HSE06 run on D022 TaNi3 finished: mean density of states in a window of roughly ±0.2 eV centred on EF = 0.260 states/eV per atom, mean Fermi speed = 6.354 10⁵ m/s
optPBE-vdW run on Cu5In (space group P-6m2) finished: mean density of states in a window of roughly ±0.2 eV centred on EF = 0.287 states/eV per atom
PBEsol run on Y2RuTe (space group R-3m, rhombohedral) finished: mean density of states in a window of roughly ±0.2 eV centred on EF = 0.499 states/eV per atom, C11 = 99.29 GPa, C12 = 59.15 GPa, C13 = 62.72 GPa, C33 = 113.9 GPa, C44 = 42.97 GPa
HSE06 run on WGeSi (space group Cmmm, orthorhombic) finished: mean density of states in a window of roughly ±0.2 eV centred on EF = 0.069 states/eV per atom, polycrystalline shear modulus in the Voigt-Reuss-Hill approximation = 192.9 GPa, Young's modulus E in the Hill approximation = 447.6 GPa, ν_VRH = 0.160, longitudinal sound velocity vl (polycrystalline) = 6.545 km/s, S-wave velocity of the polycrystalline material = 4.163 km/s
LDA (VWN) run on Co7Au (space group Fm-3m, cubic) finished: mean density of states in a window of roughly ±0.2 eV centred on EF = 1.285 states/eV per atom, near-EF spin polarization = -77.31 %, maximum spin magnetic moment on a single atom = 1.698 Bohr magnetons
r²SCAN run on SrPd2In5 (space group Immm, orthorhombic) finished: mean density of states in a window of roughly ±0.2 eV centred on EF = 0.306 states/eV per atom, polycrystalline shear modulus in the Voigt-Reuss-Hill approximation = 28.69 GPa, Young's modulus E in the Hill approximation = 75.11 GPa, ν_VRH = 0.309, longitudinal sound velocity vl (polycrystalline) = 3.675 km/s, S-wave velocity of the polycrystalline material = 1.932 km/s
rMS-RPBEl run on Y3SbTe2 (space group P-3m1) finished: mean density of states in a window of roughly ±0.2 eV centred on EF = 0.484 states/eV per atom
vdW-DF3-opt1 run on V (space group Im-3m) finished: mean density of states in a window of roughly ±0.2 eV centred on EF = 1.758 states/eV per atom, mean Fermi speed = 4.045 10⁵ m/s